Formula & Space group & Case & Theory & Remark & Result \\
\hline
InAlPAs & P3m1 & -1.5% [1$\bar{1}$00] uniaxial strain & PBEsol on HSE06 bands+SOC & doubtful & μ$_n$ (∥ stress, 300 K) 273.1 cm²/Vs \\
Sc$_3$Se$_2$S$_2$ & C2/m & (001) in-plane biaxial strain of +2% & HSE06 & without LO-TO splitting & highest-frequency Γ mode without LO–TO splitting 306 cm⁻¹ \\
InGaTe & P3m1 & +2% [0001] uniaxial strain & HSE06 & - & calculated band-gap energy 0.00 eV \\
SnGe$_3$Se$_2$Te$_2$ & R3m & - & HSE06 & - & calculated lowest direct bandgap 0.742 eV; direction-averaged hole mass m$_h$ (harmonic mean) 0.184 m0 \\
LiVTe$_2$ & P6$_3$/mmc & (0001) in-plane biaxial strain of +2% & LDA & without LO-TO splitting & highest-frequency Γ mode without LO–TO splitting 336 cm⁻¹ \\
LaYPS & R3m & - & rMS-RPBEl & - & formation energy per atom -1.92 eV atom⁻¹ \\
PbSiO$_4$ & P222$_1$ & - & r²SCAN & - & formation energy per atom -1.75 eV atom⁻¹ \\
VCuN & P4/nmm & at a pressure of 12 GPa & PBEsol & - & cell volume per atom 9.5 A^3/atom \\
LaGd$_2$In$_3$ & P4/mmm & - & r²SCAN & - & calculated band-gap energy 0.00 eV \\
Sc$_3$In$_3$Ga$_2$N$_8$ & P2/m & - & r2SCAN+D3(BJ)+SOC & - & electron band mass 0.23 m0 \\
CdSbS2Br & C2/m & - & PBEsol & - & static dielectric constant 41.8 \\
CaCu2O3 & Cmmm & - & MACE-MPA-0 (machine-learned potential) & - & formation energy per atom -1.49 eV atom⁻¹ \\